amorphous InGaZnO4 (cooled at 270 K/ps), O atom (bonded to 2 In and 2 Ga; 3.16 Å from the defect) at an O vacancy with one H 4.0 Å away (charge -1; as H on metal; the missing O was bonded to 2 In and 1 Ga; the metals nearest to the vacant site are Zn at 1.7 Å, In at 2.0 Å, In at 2.5 Å, Zn at 3.0 Å and Ga at 3.5 Å)
functional: LAK on r2SCAN geometries
remark: such values missed their lab check; a learned potential made the glass; it may ionize in a larger cell; metals trap two of the electrons, and in HSE06 such forms are almost never as stable as charge +1
¹⁷O QCC (C_Q): 3.08 MHz

amorphous gallium zinc oxide with an atomic Ga:Zn ratio of 5:1, O atom (bonded to 2 Ga and 2 Zn; 3.41 Å from the defect) at interstitial H (charge -1; as a hydroxyl; nearest metals Ga at 2.4 Å, Ga at 2.6 Å, Zn at 2.6 Å, Ga at 2.7 Å and Zn at 2.9 Å)
functional: HSE06 on r2SCAN geometries
remark: such values missed their lab check; a learned potential made the glass; metals trap two of the electrons; includes a lasting rearrangement of the glass
¹⁷O QCC (C_Q): -1.15 MHz

amorphous Ga-Zn oxide (Ga:Zn = 1:1), O atom (bonded to 1 Ga and 2 Zn; 3.24 Å from the defect) at an O vacancy (charge +2; the missing O was bonded to 2 Ga and 1 Zn; nearest metals Ga at 2.0 Å, Ga at 2.1 Å, Zn at 2.1 Å, Ga at 2.2 Å and Ga at 3.2 Å)
functional: LAK on r2SCAN geometries
remark: such values missed their lab check; a learned potential made the glass; includes a lasting rearrangement of the glass
¹⁷O QCC (C_Q): 5.42 MHz

amorphous oxide with a metal composition of In:Ga:Zn = 2:3:1, O atom (bonded to 1 In, 1 Ga and 1 Zn at 1.82 to 2.05 Å), defect-free, melt-quenched sample 4
functional: LAK on r2SCAN geometries
remark: such values missed their lab check; a learned potential made the glass
¹⁷O QCC (C_Q): -5.15 MHz

amorphous indium gallium oxide with an atomic In:Ga ratio of 3:1, O atom (bonded to 3 In and 1 Ga at 1.98 to 2.18 Å), defect-free, melt-quenched sample 8
functional: LAK on r2SCAN geometries
remark: such values missed their lab check; a learned potential made the glass
¹⁷O QCC (C_Q): -1.14 MHz

amorphous indium zinc oxide with an atomic In:Zn ratio of 1:5, O atom (bonded to 1 In and 3 Zn; 3.09 Å from the defect) at two interstitial H from a split H2 (charge 0; as one H on metal and a hydroxyl; the metals nearest to either H are Zn at 1.7 Å, Zn at 1.7 Å, Zn at 2.3 Å, Zn at 2.4 Å and Zn at 2.6 Å)
functional: DFT-r2SCAN
remark: such values missed their lab check; a learned potential made the glass
¹⁷O QCC (C_Q): 4.48 MHz
η (EFG): 0.59

amorphous indium zinc oxide with an atomic In:Zn ratio of 1:3, O atom (bonded to 1 In and 3 Zn; 2.96 Å from the defect) at interstitial H (charge -1; as H on metal; nearest metals Zn at 1.6 Å, Zn at 1.9 Å, In at 2.2 Å, Zn at 3.0 Å and Zn at 3.1 Å)
functional: LAK on r2SCAN geometries
remark: such values missed their lab check; a learned potential made the glass; usually not the lowest form at this charge
¹⁷O QCC (C_Q): -3.84 MHz

amorphous oxide with a metal composition of In:Ga:Zn = 1:2:1, O atom (bonded to 2 In, 1 Ga and 1 Zn; to 2 In and 2 Ga without the defect; 2.30 Å from the defect) at an O vacancy holding one H (charge +1; as H on metal; the missing O was bonded to 1 In and 2 Zn; nearest metals Zn at 1.9 Å, In at 1.9 Å, Zn at 1.9 Å, Ga at 3.5 Å and Ga at 3.7 Å)
functional: LAK on r2SCAN geometries
remark: such values missed their lab check; a learned potential made the glass; includes a lasting rearrangement of the glass
¹⁷O QCC (C_Q): 3.96 MHz

amorphous gallium zinc oxide with an atomic Ga:Zn ratio of 1:2, O atom (bonded to 4 Zn; 3.97 Å from the defect) at an O vacancy (charge 0; the missing O was bonded to 4 Zn; nearest metals Zn at 1.7 Å, Zn at 1.8 Å, Zn at 2.0 Å, Zn at 3.1 Å and Zn at 3.3 Å)
functional: HSE06 on r2SCAN geometries
remark: such values missed their lab check; a learned potential made the glass
¹⁷O QCC (C_Q): -1.98 MHz

amorphous form of Ga₂O₃, O atom (bonded to 3 Ga at 1.83 to 1.94 Å), defect-free, melt-quenched sample 6
functional: r2SCAN with semicore states
remark: such values missed their lab check; a learned potential made the glass
¹⁷O QCC (C_Q): 5.63 MHz

amorphous indium zinc oxide with an atomic In:Zn ratio of 2:1, O atom (bonded to 3 In and 1 Zn at 1.94 to 2.30 Å), defect-free, melt-quenched sample 3
functional: LAK on r2SCAN geometries
remark: such values missed their lab check; a learned potential made the glass; the sign means little, as η is near 1
¹⁷O QCC (C_Q): 2.17 MHz

amorphous oxide with a metal composition of In:Ga:Zn = 3:2:1, O atom (bonded to 1 In and 2 Ga; 3.83 Å from the defect) (the lower in coupling of 2 such) at an O vacancy holding one H (charge +1; as H on metal; the missing O was bonded to 1 In, 1 Ga and 1 Zn; nearest metals Ga at 1.8 Å, In at 2.1 Å, Zn at 2.3 Å, Ga at 3.1 Å and In at 3.7 Å)
functional: HSE06 on r2SCAN geometries
remark: such values missed their lab check; a learned potential made the glass
¹⁷O QCC (C_Q): 5.36 MHz

amorphous indium gallium oxide with an atomic In:Ga ratio of 1:5, O atom (bonded to 1 In and 3 Ga; 2.73 Å from the defect) at an O vacancy holding two H (charge +2; as one H on metal and a hydroxyl; the missing O was bonded to 3 Ga; nearest metals Ga at 1.9 Å, Ga at 2.2 Å, Ga at 2.3 Å, In at 3.5 Å and Ga at 3.7 Å)
functional: HSE06 on r2SCAN geometries
remark: such values missed their lab check; a learned potential made the glass
¹⁷O QCC (C_Q): 4.47 MHz

amorphous In-Ga-Zn oxide (In:Ga:Zn = 1:4:1), O atom (bonded to 2 In and 1 Ga; 3.12 Å from the defect) at an O vacancy (charge +2; the missing O was bonded to 2 Ga and 2 Zn; nearest metals Ga at 2.0 Å, Zn at 2.4 Å, Ga at 2.8 Å, Zn at 2.9 Å and Zn at 3.3 Å)
functional: LAK on r2SCAN geometries
remark: such values missed their lab check; a learned potential made the glass
¹⁷O QCC (C_Q): 5.21 MHz

amorphous oxide with a metal composition of In:Ga:Zn = 1:3:2, O atom (bonded to 1 In, 1 Ga and 1 Zn at 1.83 to 2.06 Å), defect-free, melt-quenched sample 6
functional: r2SCAN with semicore states
remark: such values missed their lab check; a learned potential made the glass
¹⁷O QCC (C_Q): 5.99 MHz

amorphous In-Ga oxide (In:Ga = 2:1), O atom (bonded to 3 In and 1 Ga at 1.89 to 2.33 Å), defect-free, quenched sample 4
functional: r2SCAN with semicore states
remark: such values missed their lab check; a learned potential made the glass
¹⁷O QCC (C_Q): 3.14 MHz

amorphous indium zinc oxide with an atomic In:Zn ratio of 1:1, O atom (bonded to 1 In and 2 Zn at 1.84 to 2.09 Å), defect-free, melt-quenched sample 5
functional: LAK on r2SCAN geometries
remark: such values missed their lab check; a learned potential made the glass
¹⁷O QCC (C_Q): 4.71 MHz

amorphous gallium zinc oxide with an atomic Ga:Zn ratio of 2:1, O atom (bonded to 3 Ga; 2.64 Å from the defect) (the lower in coupling of 2 such) at an O vacancy holding one H (charge +1; as H on metal; the missing O was bonded to 2 Ga and 1 Zn; nearest metals Zn at 1.7 Å, Ga at 1.8 Å, Ga at 3.1 Å, Ga at 3.3 Å and Ga at 3.3 Å)
functional: DFT-r2SCAN
remark: such values missed their lab check; a learned potential made the glass
¹⁷O QCC (C_Q): 4.58 MHz
η (EFG): 0.54

amorphous In-Ga-Zn oxide (In:Ga:Zn = 4:1:1), O atom (bonded to 3 In and 1 Ga; 3.65 Å from the defect) at interstitial H (charge -1; as a hydroxyl; nearest metals Zn at 2.4 Å, In at 2.5 Å, Zn at 2.7 Å, In at 2.8 Å and In at 3.0 Å)
functional: HSE06 on r2SCAN geometries
remark: such values missed their lab check; a learned potential made the glass; it may ionize in a larger cell; metals trap two of the electrons, and in HSE06 such forms are almost never as stable as charge +1
¹⁷O QCC (C_Q): -3.02 MHz

amorphous indium zinc oxide with an atomic In:Zn ratio of 5:1, O atom (bonded to 4 In; 3.55 Å from the defect) at an O vacancy (charge +2; the missing O was bonded to 3 In and 1 Zn; nearest metals In at 2.2 Å, In at 2.3 Å, Zn at 2.7 Å, In at 2.7 Å and In at 3.4 Å)
functional: HSE06 on r2SCAN geometries
remark: such values missed their lab check; a learned potential made the glass; the sign means little, as η is near 1
¹⁷O QCC (C_Q): 0.89 MHz

amorphous oxide with a metal composition of In:Ga:Zn = 5:1:6, O atom (bonded to 2 In and 3 Zn; to 1 In and 3 Zn without the defect; 3.85 Å from the defect) at interstitial H (charge +1; as a hydroxyl; nearest metals Zn at 2.5 Å, Zn at 2.5 Å, Zn at 2.5 Å, Zn at 2.6 Å and Zn at 2.8 Å)
functional: LAK on r2SCAN geometries
remark: such values missed their lab check; a learned potential made the glass; includes a lasting rearrangement of the glass
¹⁷O QCC (C_Q): -2.06 MHz

amorphous gallium zinc oxide with an atomic Ga:Zn ratio of 1:5, O atom (bonded to 4 Zn; 3.33 Å from the defect) at interstitial H (charge -1; as a hydroxyl; nearest metals Zn at 2.5 Å, Zn at 2.6 Å, Zn at 2.7 Å, Zn at 2.8 Å and Zn at 2.9 Å)
functional: HSE06 on r2SCAN geometries
remark: such values missed their lab check; a learned potential made the glass; metals trap two of the electrons, and in HSE06 such forms are almost never as stable as charge +1; includes a lasting rearrangement of the glass
¹⁷O QCC (C_Q): 1.38 MHz

amorphous In-Ga-Zn oxide (In:Ga:Zn = 1:1:2), O atom (bonded to 1 Ga and 3 Zn at 1.88 to 2.14 Å), defect-free, quenched sample 7
functional: LAK on r2SCAN geometries
remark: such values missed their lab check; a learned potential made the glass
¹⁷O QCC (C_Q): -3.04 MHz

amorphous indium gallium oxide with an atomic In:Ga ratio of 1:1, O atom (bonded to 3 In and 1 Ga; 2.33 Å from the defect) at an O vacancy holding one H (charge -1; as H on metal; the missing O was bonded to 3 In and 1 Ga; nearest metals Ga at 1.7 Å, In at 2.0 Å, In at 2.4 Å, In at 2.7 Å and In at 2.9 Å)
functional: DFT-r2SCAN
remark: such values missed their lab check; a learned potential made the glass; the structure isn't a minimum in HSE06; it may ionize in a larger cell; metals trap two of the electrons, and in HSE06 such forms are almost never as stable as charge +1
¹⁷O QCC (C_Q): -1.65 MHz
η (EFG): 0.58